Calculated properties

| compound | symmetry | system | theory | remark | result |
|---|---|---|---|---|---|
| In₃Al₃N₄P₂ | P1 | substitutional Ge impurity at the P site (next to 4 Al), 1/4 substitution | r2SCAN | doubtful: the moment doesn't fit the electron count, so bands are partly filled on this k-mesh | calculated energy separation between the highest filled and lowest empty states 0.000 eV |
| Ti₄NiGaN₂ | P-6m2 | substitutional In impurity at the Ga site, 1/4 substitution | r2SCAN | - | DOS within ~0.4 eV of E_F 0.606 states/eV per atom |
| TaSnPt₂Se₈ | Pm | 2D sheet, 1 monolayer | rVV10 | - | formation energy -0.29 eV atom⁻¹ |
| InAlCl₆ | C2 | 2D sheet, 1 monolayer | r²SCAN+D3(BJ) | - | cleavage energy 0.18 J m-2 |